DFT results

rhombohedral Zr3TaFe8 (space group R3m, No. 160); DFT (r2SCAN); max. atomic moment: 2.49 Bohr magnetons; μ0M: 0.98 T; magnitude of the spin polarization at the Fermi level: 9 %; magnetic energy difference ΔE = E_other − EFM (lowest-energy other order): 91 meV per magnetic atom
orthorhombic YCoNi (space group Imma, No. 74); DFT (r2SCAN); max. atomic moment: 1.57 Bohr magnetons; μ0M: 0.00 T; magnitude of the spin polarization at the Fermi level: 0.00 %; magnetic energy difference ΔE = E_other − EFM (lowest-energy other order): -5 meV per magnetic atom